With AM05, we obtain for YGaN2 (P-4m2) a ΔE_f of -0.97 eV/atom.
Calculations on ordered Mg0.75Zn0.25Se (R-3m) with PET-MAD-S 1.6 (machine-learned potential) yield a ΔE_f of -1.23 eV/atom.
Calculations on Sr2SnSiGe (Pm) with HSE06 yield a ΔE_f of -0.50 eV/atom.
Calculations on PbTaNbO6 (Cm) with PBEsol yield a ΔE_f of -2.48 eV/atom.
With r2SCAN+SOC, we obtain for TaSiSb (P4/nmm) a ΔE_f of -0.31 eV/atom.
Calculations on Ti5Mo3 (Im-3m) with MACE-MPA-0 (machine-learned potential) yield a ΔE_f of -0.01 eV/atom.
With r2SCAN, we obtain for La2O2Te (P-3m1) a ΔE_f of -3.19 eV/atom.
Calculations on TiW2Nb3C3 (R3) with r2SCAN+SOC yield a ΔE_f of -0.50 eV/atom.